Calculated properties

We ran r2SCAN+rVV10 on BF₃/a-SiO₂ (dried surface, strained exposed Si, 1.4 free OH nm⁻²) (molecular adsorption, coverage 0.69 nm⁻²) (remark: one small patch, and a learned potential made the glass; the surface is metastable, as it has a lower form; at best metastable, as a reacted form is lower in r2SCAN+rVV10) and found that its Q_Bader(adsorbate), net is -0.07 e and its ΔE_vac on adsorption is 0.86 eV.